With PBEsol+DMFT, we obtain for NiPdPtFe in R3m, rhombohedral a max. long-lived d moment (PM state) of 2.687 μB and a maximum equal-time d-shell moment of 2.874 μB.